LDA run on BiCd2PS6 [Cmc2_1, no. 36] finished: computed bandgap = 0.97 eV
HSE06 run on CuGeAsSe [R3m] finished: computed bandgap = 0.00 eV